Simulation summary

According to GGA-PBEsol, a neutral Si-on-Ge antisite (site 5 of 7) in Ge7SiC4 (P3m1) (36-atom cell) has a density of states within about 0.4 eV of the Fermi level of 0.242 states/eV per atom.

According to TASK, Co_Ni (site 2 of 3) in tetragonal Fe7PtNi6 (P4/mmm) (with 16.7% cobalt) has a density of states within about 0.4 eV of the Fermi level of 0.674 states/eV per atom, a spin polarisation near the Fermi level of -59.33 %, a net spin moment of the cell of 26.2 μB and a largest spin moment on one atom of 3.122 μB.

At the GGA-PBEsol level, orthorhombic MgIrP (Pnma) shows a density of states within about 0.4 eV of the Fermi level of 0.326 states/eV per atom.

According to HSEsol, Ni_Ir in tetragonal LaTa2Ir2 (I4/mmm) (with 25% nickel) has a density of states within about 0.4 eV of the Fermi level of 0.518 states/eV per atom.